When the reactant complex of the gas-phase reaction Si(CH3)3(NHSi(CH3)3) + C6H5OH → Si(CH3)3(OC6H5) + Si(CH3)3(NH2) (singlet; second reactant: a molecular model of a phenolic hydroxyl; surface modeled: an oxidised carbon mask, or a resist) is calculated with r2SCAN-D4//ωB97X-D3(BJ) (remark: not checked against measurements), the enthalpy at 298 K relative to the separated reactants is -33.1 kJ/mol.
When the recoil ejection of Cl from the surface of Si0.5Ge0.5(100)-(2×1), with one Cl on each dimer atom (kick along the outward normal to the Cl atom, which has 1 Cl-Si bond to the surface and lies 0.11 Å below the highest atom, 1.22 nm² cell at 0 K) is calculated with r2SCAN (remark: not checked against measurements), the frozen-atom removal energy (to take neutral Cl far away with every atom frozen) is 4.08 eV.
When OH-terminated α-quartz SiO$_{2}$(0001) (9.7 geminal OH per nm²) after uptake of 0.7 HCl per nm² (1.44 nm^2 surface supercell) is calculated with HSE06//r2SCAN+rVV10, the highest occupied level of the slab (relative to vacuum) is -9.13 eV and the lowest unoccupied level of the slab (relative to vacuum) is -1.77 eV.
We ran LC-ωPBE-D3(BJ)/SMD//B3LYP-D4 on H$_{2}$SO$_{4}$-induced splitting of Zr(OH)$_{3}$-OZr(OH)$_{3}$ (ZrO$_{2}$ model cluster) at its Zr–O bond under aqueous conditions (with 3 extra waters treated explicitly, 1 mol L⁻¹ preassembled etchant, metal first coordinates the incoming group) (remark: this method missed its lab check; the change with temperature is unreliable; the metal has fewer neighbors than in many solids, so may react far more easily than its film; the metal may hold too few waters; ωB97M-V's barriers on metals are below measured ones; forms with a further bridge, which can be much lower, were left out) and found that its log10 of the Eyring rate per bond in s⁻¹ (80 °C, 1 mol/L of preassociated etchant) is 5.6 and its log10 of the Eyring rate per bond in s⁻¹ (160 °C, 1 mol/L of preassociated etchant) is 7.0.
We ran HSE06 on wurtzite Al0.75Sc0.25N with B on 12.5% of the cation sites (stress-free, one quasi-random Al30Sc12B6N48 cell) and found that its longitudinal sound speed along c at open circuit is 9.33 km/s.
We ran HSE06 on substitutional C on the N site paired with a N vacancy defect in AlN (charge -1, spin 1/2, about Cs symmetry, nucleus: C with 4 Al at 1.90 to 1.92 Å, part of the defect, 3.54 Å from the atom with the most spin) and found that its principal ¹³C hyperfine value (smallest in size) is -3.61 MHz, its principal ¹³C hyperfine value (middle in size) is -3.87 MHz, its principal ¹³C hyperfine value (largest in size) is -3.92 MHz and its core-polarization part of the isotropic ¹³C hyperfine coupling is 0.36 MHz.
When the reaction C2F3O2* + H2O → CF3COOH + OH* at a full inhibitor layer of CF3COOH (bound by CF3COOH + NH2* → C2O2F3* + NH3; 3.4 per nm²) on amorphous Si3N4 with 4.3 NH2 and 4.3 NH per nm² (1.16 nm² cell, gas at 10 Pa) is calculated with transition-state theory on optB88-vdW//r2SCAN+rVV10 (remark: r2SCAN+rVV10 missed its lab check on layers' densities and losses; a higher saddle may lie on the way; its edge-sharing tetrahedra may be unusually reactive; one patch of a glass that a learned potential made; the slab has a lower form), the Arrhenius activation energy of the reaction from the adsorbed state (250 °C) is 0.67 eV, the log10 of the rate constant of the reaction from the adsorbed state in s⁻¹ (250 °C) is 4.3, the log10 of the reverse rate constant in s⁻¹ (250 °C) is 2.9 and the log10 of the reaction probability per collision (250 °C) is -5.8.
When an O atom (bonded to 3 In and 1 Ga; 2.96 Å from the defect) at an O vacancy (charge +2; the missing O was bonded to 1 In and 2 Ga; nearest metals Ga at 2.0 Å, Ga at 2.1 Å, In at 2.2 Å, Ga at 3.2 Å and In at 3.2 Å) in amorphous indium-gallium oxide (3:1 In:Ga) is calculated with HSE06 on r2SCAN geometries (remark: such values missed their lab check; a learned potential made the glass; the sign means little, as η is near 1), the quadrupole coupling C_Q of ¹⁷O is -2.66 MHz.
When the gas-phase dissociative electron attachment e⁻ + Pt(MeCp)Me → Pt(MeCp)⁻ (rearranged) + CH3 is calculated with ωB97M-V//ωB97X-D3(BJ) (remark: not checked against measurements; a ground state's spin is unsure), the thermochemical threshold energy at 0 K is 1.46 eV.
When substitutional Al on the Ta site in Ta$_{4}$N$_{5}$ [I4/m] (chemical-potential range limited by precipitation of the pure elements or by vacancies forming spontaneously, without other compounds as competing phases) is calculated with PBEsol on r2SCAN geometries (remark: not checked against measurements), the solution energy (Ta-rich, Al from bulk Al) is 0.74 eV and the solution energy (N-rich, Al from bulk Al) is -2.09 eV.
We ran r2SCAN on an O atom (bonded to 1 Ga and 2 Zn; 2.90 Å from the defect) (the lower in coupling of 2 such) at an O vacancy holding one H (charge -1; as H on metal; the missing O was bonded to 1 Ga and 2 Zn; nearest metals Zn at 1.8 Å, Zn at 2.1 Å, Zn at 2.7 Å, Zn at 2.7 Å and Ga at 2.9 Å) in amorphous gallium-zinc oxide (1:5 Ga:Zn) (remark: such values missed their lab check; a learned potential made the glass; metals trap two of the electrons, and in HSE06 such forms are almost never as stable as charge +1) and found that its quadrupole coupling C_Q of ¹⁷O is 3.91 MHz and its field-gradient asymmetry η is 0.85.
When CH3NCCH2 adsorbed on Al/Sc-terminated Al3Sc(111) is calculated with detailed balance with unit sticking on r2SCAN+rVV10//rev-vdW-DF2 (remark: the same calculation in rev-vdW-DF2 missed its lab check on binding energies), the log10 of the desorption rate constant in s⁻¹ (200 °C) is -9.6, the log10 of the desorption rate constant in s⁻¹ (300 °C) is -4.7 and the log10 of the desorption rate constant in s⁻¹ (400 °C) is -1.3.
We ran r2SCAN+rVV10 on rescaled rev-vdW-DF2 geometries on Mo in place of one Ru atom 4.3 Å below the Al-terminated RuAl(100) surface (remark: the same calculation in rev-vdW-DF2 missed its lab check on pure metals) and found that its substitution energy (Mo taken from solid Mo, Ru returned to solid Ru) is 1.12 eV.
We ran PBE0-D3(BJ)/SMD//B3LYP-D4 on B–O scission in [BF$_{2}$(OH)-OH]⁻(aq) by HF(aq) (3 extra explicit H2O, [etchant] = 1 M, dissociative mechanism) (remark: this method missed its lab check; rough, as its top isn't a saddle) and found that its Gibbs energy barrier at 25 °C (largest rise from the reactants or any minimum reached first) is 60.9 kJ/mol and its log10 of the Eyring rate per bond in s⁻¹ (25 °C, 1 mol/L of etchant) is 2.1.
We ran ωB97X-D3(BJ) on the transition state of the gas-phase oxidative addition Rh(Me-amd)(CO)2 + H2 → RhH2(Me-amd)(CO)2 (singlet path; Me-amd: N,N'-dimethylacetamidinate) and found that its magnitude of the imaginary frequency is 389 cm-1 and its total Hirshfeld charge on the first reactant's atoms is 0.04 e.
When a Si dangling bond (backed by two O and one Si) near the interface of SiO2 on Si(001) (model 2) (0.9 Å into the amorphous SiO2 from interface 1) is calculated with HSE06 (remark: one site in one model; one charge is only metastable; a nearby site is lower; a lower state of another sort isn't counted; this method missed its lab check), the transition level above valence band of Si (0/-1) is 1.31 eV, the transition level below conduction band of Si (0/-1) is -0.19 eV, the transition level above valence band of amorphous SiO2 (0/-1) is 5.08 eV and the transition level below conduction band of amorphous SiO2 (0/-1) is 2.40 eV.